Ga3 Rh1 (P4<sub>2</sub>/mnm, No. 136) by r2SCAN → total magnetic moment per atom 0.00 μB/atom
Br1 Ga1 Te1 (Pnnm, No. 58) by r²SCAN+D4 → total magnetic moment per atom 0.00 μB/atom
Cs2NaBi (F-43m) by r²SCAN+rVV10 → total magnetic moment per atom 0.00 μB/atom
Ca1 Cl1 F3 (Amm2, No. 38) by r2SCAN → total magnetic moment per atom 0.00 μB/atom
Ge1 Hf1 Te3 (P2<sub>1</sub>/m, No. 11) by r²SCAN+rVV10 → total magnetic moment per atom 0.00 μB/atom
cadmium hexacyanoruthenate(II) (Cd<sub>2</sub>Ru(CN)<sub>6</sub>) (P-31m, No. 162) by r²SCAN+rVV10 → total magnetic moment per atom 0.00 μB/atom
MgV2Al4Si (Pmm2) by PBE → total magnetic moment per atom 0.00 μB/atom
Hf1 Ir1 Si1 (I4<sub>1</sub>md, No. 109) by PBE → total magnetic moment per atom 0.00 μB/atom
F6 Hf1 Tl2 (P-3m1, No. 164) by r2SCAN → total magnetic moment per atom 0.00 μB/atom
S4 Sn3 Sr1 (R3m, No. 160) by r²SCAN+rVV10 → total magnetic moment per atom 0.00 μB/atom
La1 O6 Ta1 Ti1 (P321, No. 150) by r2SCAN → total magnetic moment per atom 0.00 μB/atom
Hf1 Sb1 Te1 (Immm, No. 71) by r²SCAN+D4 → total magnetic moment per atom 0.00 μB/atom